Calculated properties

When La2HgPbSi2 [Imm2] (+1.5% uniaxial strain along [100]) is calculated with PBEsol, the density of electronic states g(E) within roughly 0.2 eV on either side of the Fermi level is 0.368 states/eV per atom, the E(ε) − E(0) is 1.294 meV/atom and the uniaxial stress σ (positive in tension) is 1.114 GPa.
When γ′-TiCo₃ is calculated with r2SCAN (remark: doubtful), the density of electronic states g(E) within roughly 0.2 eV on either side of the Fermi level is 0.824 states/eV per atom, the average vF is 2.823 10⁵ m/s, the DOS spin polarization near EF is -91.84 % and the largest local spin magnetic moment μ_spin is 1.277 μB.
When NbMoS2Se2 [P3m1] is calculated with GFN1-xTB (tight binding), the density of electronic states g(E) within roughly 0.2 eV on either side of the Fermi level is 0.779 states/eV per atom.
When TaMoSe₂Te₂ [P6̄m2, #187] is calculated with PBE+D3(BJ), the density of electronic states g(E) within roughly 0.2 eV on either side of the Fermi level is 0.840 states/eV per atom.
When Na₃Sb [Pmm2, #25] is calculated with WC, the density of electronic states g(E) within roughly 0.2 eV on either side of the Fermi level is 0.229 states/eV per atom.
When TaW₃Ag [Cm, #8] (uniaxially strained by +2% along [001]) is calculated with r²SCAN+rVV10 (remark: doubtful: the average over energy may be far from the value at the Fermi level itself, and can even change the other way), the density of electronic states g(E) within roughly 0.2 eV on either side of the Fermi level is 0.623 states/eV per atom.
When In₃AuSn [Cm, #8] (uniaxially strained by -2% along [010]) is calculated with PBE, the density of electronic states g(E) within roughly 0.2 eV on either side of the Fermi level is 0.438 states/eV per atom, the E(ε) − E(0) is 0.458 meV/atom and the uniaxial stress σ (positive in tension) is -0.125 GPa.
We ran PBE on Nb₂S₃Se [P3m1, #156] and found that its density of electronic states g(E) within roughly 0.2 eV on either side of the Fermi level is 0.869 states/eV per atom.
When TaAl₃ [Imm2, #44] is calculated with PBE, the density of electronic states g(E) within roughly 0.2 eV on either side of the Fermi level is 0.383 states/eV per atom, the average vF is 6.628 10⁵ m/s, the polarization-averaged intraband plasma energy is 6.043 eV and the direction-averaged resistivity scaling figure of merit (ρ0λ) is 11.54 10⁻¹⁶ Ω m².
We ran PBE on Ga₂BSb₃ [P3m1, #156] (at p = 1.5 GPa) and found that its density of electronic states g(E) within roughly 0.2 eV on either side of the Fermi level is 0.048 states/eV per atom.
When RuNiGe₂ [P2₁/m, #11] ((001)-plane biaxial strain: +1.2%) is calculated with LDA, the density of electronic states g(E) within roughly 0.2 eV on either side of the Fermi level is 0.417 states/eV per atom, the E(ε) − E(0) is 3.171 meV/atom and the mean in-plane stress σ∥ (positive = tensile) is 2.986 GPa.
We ran LDA on Ti4ZnSnN2 [P-6m2] (+1% biaxial strain in the (0001) plane) and found that its density of electronic states g(E) within roughly 0.2 eV on either side of the Fermi level is 0.578 states/eV per atom, its E(ε) − E(0) is 1.945 meV/atom and its mean in-plane stress σ∥ (positive = tensile) is 2.688 GPa.